Cr2 Li3 O5 [P1̄]
functional: r²SCAN+U
remark: the magnetic order is undecided
total magnetic moment per atom: 0.50 μB/atom

RbFe2OCl5 [P-1]
functional: r²SCAN+U
total magnetic moment per atom: 0.00 μB/atom